Calculated properties

formula & space group & theory & N(E$_F$) [per eV per atom] \\
\hline
AgY$_2$Ge$_2$ & P4/mbm & r²SCAN & 0.48 \\
BaRuGe & P4/nmm & r2SCAN+rVV10 & 0.41 \\
Pd$_3$Sr$_3$Sb & Cmcm & r²SCAN & 0.62 \\
Ga$_2$Pd$_2$Ba & C2/c & r²SCAN & 0.41 \\
SnAlSe$_2$ & I4/mcm & r2SCAN+rVV10 & 0.29 \\
InNiZr & P-62m & r²SCAN & 0.32 \\
LaRu2Ga2 & I4/mmm & r²SCAN & 0.96 \\
SnAg$_3$Cl$_8$ & C222 & r2SCAN+rVV10 & 0.43 \\
Os$_7$Lu$_4$Ge$_6$ & Im-3m & r²SCAN & 0.83 \\
Al$_4$Ba$_3$ & Immm & r²SCAN & 0.74 \\
AuPd$_6$Hf$_2$ & C2/m & r²SCAN & 0.61 \\
AlPt$_4$Mn$_3$ & I4/mmm & r²SCAN & 0.18 \\
Zn$_5$RhLa$_2$ & Cmcm & r²SCAN & 0.61 \\
Bi$_2$Ti$_6$As & P-62m & r²SCAN & 0.85 \\
V2RhPt8 & C2/m & r²SCAN & 0.94 \\
HfAuN & I4/mmm & r²SCAN & 0.21 \\
NbV4Mn5 & P4/mmm & r²SCAN & 0.50 \\
Al$_2$LaCa & Amm2 & r²SCAN & 0.85 \\
La$_8$Ge$_3$SbTe$_4$ & R-3m & r2SCAN+rVV10 & 0.20 \\
Ta$_3$SbS$_8$ & P6$_3$mc & r²SCAN & 0.31 \\
InCo$_4$Hf$_5$ & P4/mmm & r²SCAN & 0.49 \\
Mn2TiGa & P4/mmm & r²SCAN & 0.41 \\
WN & Pm-3m & r²SCAN & 0.26 \\
AlAu$_2$V$_9$ & Pmmm & r²SCAN & 0.99 \\